Cd2ZnTe3 in Cmc21, no. 36 | GGA-PBEsol | polycrystalline shear wave velocity: 1.662 km s⁻¹ | Debye temperature derived from elastic moduli: 174.9 K
ordered Cd0.5Hg0.25Zn0.25Te in Pm, no. 6 | BEEF-vdW | polycrystalline shear wave velocity: 1.499 km s⁻¹ | Debye temperature derived from elastic moduli: 151.9 K
ordered Ba0.75Sr0.25Si2 in R32, no. 155 | PET-OMAD-S (machine-learned potential) | polycrystalline shear wave velocity: 2.818 km s⁻¹ | Debye temperature derived from elastic moduli: 321.4 K
BaPb4SnS6 in C2/m, no. 12 | PET-MAD-S 1.6 (machine-learned potential) | polycrystalline shear wave velocity: 1.950 km s⁻¹ | Debye temperature derived from elastic moduli: 214.3 K
FrCsAgInCl6 in F-43m, no. 216 | GGA-PBEsol | polycrystalline shear wave velocity: 1.603 km s⁻¹ | Debye temperature derived from elastic moduli: 175.9 K
BaSr5S2Se4 in Cm, no. 8 | MACE-MPA-0+D3(BJ) (machine-learned potential) | polycrystalline shear wave velocity: 2.613 km s⁻¹ | Debye temperature derived from elastic moduli: 277.4 K
ordered CuAl0.5Ga0.5S0.5Te1.5 in P1, no. 1 | PET-MAD-S 1.6 (machine-learned potential) | polycrystalline shear wave velocity: 2.233 km s⁻¹ | Debye temperature derived from elastic moduli: 254.3 K
FrK3I4 in Cmmm, no. 65 | GGA-PBEsol | polycrystalline shear wave velocity: 1.201 km s⁻¹ | Debye temperature derived from elastic moduli: 110.5 K
AlB4P3As2 in R3m, no. 160 | GFN1-xTB (tight binding) | polycrystalline shear wave velocity: 4.687 km s⁻¹ | Debye temperature derived from elastic moduli: 640.0 K
CuHg2GaTeS3 in P1, no. 1 | GGA-PBEsol | polycrystalline shear wave velocity: 1.812 km s⁻¹ | Debye temperature derived from elastic moduli: 211.6 K
Gd2YAg2Al in I4mm | SevenNet-0 (machine-learned potential) | polycrystalline shear wave velocity: 1.463 km s⁻¹ | Debye temperature derived from elastic moduli: 169.0 K
TaNi in Cmcm | GGA-PBEsol | polycrystalline shear wave velocity: 2.196 km s⁻¹ | Debye temperature derived from elastic moduli: 305.0 K
Sc4P3S in Pm-3m, no. 221 | PET-OMAD-S (machine-learned potential) | polycrystalline shear wave velocity: 4.278 km s⁻¹ | Debye temperature derived from elastic moduli: 540.8 K
CsBa2TaO5 in Immm | GGA-PBEsol | polycrystalline shear wave velocity: 2.400 km s⁻¹ | Debye temperature derived from elastic moduli: 305.9 K
CsNa2H3 in Immm, no. 71 | GGA-PBEsol | polycrystalline shear wave velocity: 2.099 km s⁻¹ | Debye temperature derived from elastic moduli: 258.7 K
ordered Sr0.75Ca0.25ClBr in Cm, no. 8 | GGA-PBEsol | polycrystalline shear wave velocity: 1.727 km s⁻¹ | Debye temperature derived from elastic moduli: 183.6 K
Ta2Pd5RuSi4 in I4/mmm | GGA-PBEsol | polycrystalline shear wave velocity: 2.108 km s⁻¹ | Debye temperature derived from elastic moduli: 293.6 K
WRuNi2 in I4/mmm, no. 139 | GGA-PBEsol | polycrystalline shear wave velocity: 3.038 km s⁻¹ | Debye temperature derived from elastic moduli: 437.7 K
ordered Mg0.4Cd0.2Hg0.2Zn0.2Te in Cm, no. 8 | r²SCAN | polycrystalline shear wave velocity: 1.695 km s⁻¹ | Debye temperature derived from elastic moduli: 176.0 K
Mg3La3Sc3CdIn2 in Imm2 | MACE-MPA-0 (machine-learned potential) | polycrystalline shear wave velocity: 2.125 km s⁻¹ | Debye temperature derived from elastic moduli: 236.5 K
Sr2Ca2Mg2P2BiSb in Cm | PET-MAD-S 1.6 (machine-learned potential) | polycrystalline shear wave velocity: 2.511 km s⁻¹ | Debye temperature derived from elastic moduli: 270.0 K
ordered BeS0.2Te0.8 in Imm2, no. 44 | GGA-PBEsol | polycrystalline shear wave velocity: 3.032 km s⁻¹ | Debye temperature derived from elastic moduli: 366.4 K
Mo3As2P in R32, no. 155 | PET-OMAD-S (machine-learned potential) | polycrystalline shear wave velocity: 3.340 km s⁻¹ | Debye temperature derived from elastic moduli: 447.9 K
BaY2O4 in Fd-3m, no. 227 | GGA-PBEsol | polycrystalline shear wave velocity: 2.555 km s⁻¹ | Debye temperature derived from elastic moduli: 331.7 K